γ-Ge3N4 in Fd-3m, neutral Li interstitial, 28-atom cell, N-rich | DFT (PBE) (remark: doubtful: it includes the strain energy of another functional's geometry) | formation enthalpy: 2.82 eV
W2Si3Ge in Amm2, orthorhombic, neutral vacancy on the germanium sublattice, 36-atom supercell, elemental reference states | DFT (r2SCAN) | formation enthalpy: 1.80 eV